First-principles data

Calculations on BHOC(CF3)(CHC(CF3)(O))* → hfac* + BH* on Rh(211) (hfac: hexafluoroacetylacetonate) with rev-vdW-DF2 (remark: further bonds break past the saddle) yield a B-O distance in the transition state (breaking bond) of 2.14 Å, a magnitude of the transition state's imaginary frequency (rigid slab) of 238 cm-1, a net Bader charge on the adsorbate in the transition state of -0.83 e and a zero-point correction to the forward barrier of -0.02 eV.
With rev-vdW-DF2, we obtain for BO* → B* + O* on Ir(211) (remark: the barrier may be too low, as DFT didn't follow the whole path) a B-O distance in the transition state (breaking bond) of 2.40 Å, a magnitude of the transition state's imaginary frequency (rigid slab) of 147 cm-1, a net Bader charge on the adsorbate in the transition state of -0.35 e and a zero-point correction to the forward barrier of -0.02 eV.